Crystal & Case & Theory & Remark & Result \\
\hline
TiN (100), bare & reaction Co(CO)3(NO) → O* + C3CoNO3*, 1.16 nm² supercell & optB88-vdW//r2SCAN+rVV10 & not checked against measurements; other bonds change too & reaction energy to the adsorbed products relative to the separated reactants (annealed surface) -3.04 eV \\
bare tungsten(110) & reaction [C6H12BO2]* + MoCl5 → Cl* + [C6H12BO2]MoCl4* at a full inhibitor layer of pinacolborane (bound by HBpin → BC6H12O2* + ½ H2; 2.7 per nm²), 1.48 nm² supercell & rev-vdW-DF2//r2SCAN+rVV10 & not checked against measurements; other bonds change too & ΔE$_{rxn}$ (separated reactants → adsorbed products) -4.23 eV \\
bare ruthenium(0001) & reaction HfCl4 → HfCl3* + Cl* at a full inhibitor layer of 1-hexene (bound by BuCHCH2 → C6H11* + ½ H2; 4.4 per nm²), less one molecule per cell,, 1.57 nm² supercell & optB88-vdW//r2SCAN+rVV10 & not checked against measurements; the inhibitors move aside, over an unknown barrier & ΔE$_{rxn}$ (separated reactants → adsorbed products) -0.96 eV \\
OH-terminated wz-CoO(0001), 5.7 bridge-bonded OH per nm², a model for cobalt's native oxide & reaction Ru(tmm)(CO)3 → C7H5O3Ru* + H* (by C-H scission, and then H2O leaves to the gas; Ru(tmm)(CO)3 = tricarbonyl(trimethylenemethane)ruthenium) at a full inhibitor layer of ethanol (bound by EtOH + OH* → C2H5O* + H2O; 5.7 per nm²), less one molecule per cell,, 1.40 nm² supercell & optB88-vdW//r2SCAN+rVV10 & not checked against measurements; other bonds change too; the inhibitors move aside, over an unknown barrier; this method nearly closes the oxide's gap & ΔE$_{rxn}$ (separated reactants → adsorbed products) 0.82 eV; reaction energy from the separated reactants to the separated products 2.12 eV \\